Within the study of doping limits (r²SCAN+rVV10, against HSE06's band edges), Cd3TeSe2 (P3m1) is found to have a p-type dopability limit above the valence band edge of -0.35 eV and an n-type doping limit (E_CBM − E_F) of -0.73 eV. orthorhombic CuBiS2 (Pnma) was studied in the study of doping limits (r²SCAN+rVV10, against HSE06's band edges), where its p-type dopability limit above the valence band edge equals 0.07 eV and its n-type doping limit (E_CBM − E_F) equals 0.31 eV. trigonal BiGeSbO6 (P312) was studied in the study of doping limits (r²SCAN, against HSE06's band edges), where its p-type dopability limit above the valence band edge equals 1.25 eV and its n-type doping limit (E_CBM − E_F) equals 1.43 eV. Within the study of doping limits (r²SCAN, against HSE06's band edges), trigonal Be2SrAs2 (P-3m1) is found to have a p-type dopability limit above the valence band edge of -0.93 eV and an n-type doping limit (E_CBM − E_F) of 0.16 eV. Within the study of doping limits (r²SCAN, against HSE06's band edges), ilmenite-type sodium metabismuthate is found to have a p-type dopability limit above the valence band edge of 2.02 eV and an n-type doping limit (E_CBM − E_F) of -1.50 eV. Within the study of doping limits (r²SCAN, against HSE06's band edges), NiPt2P6 (Pbca) is found to have a p-type dopability limit above the valence band edge of -0.73 eV. Within the study of doping limits (r²SCAN, against HSE06's band edges), cubic IrPS (P213) is found to have a p-type dopability limit above the valence band edge of 0.28 eV and an n-type doping limit (E_CBM − E_F) of -0.10 eV. Within the study of doping limits (r²SCAN, against HSE06's band edges), monoclinic Al6MgGeP8 (Pm) is found to have a p-type dopability limit above the valence band edge of 1.08 eV, an n-type doping limit (E_CBM − E_F) of 0.68 eV and a doping limit (lesser of n-type and p-type) of 0.68 eV.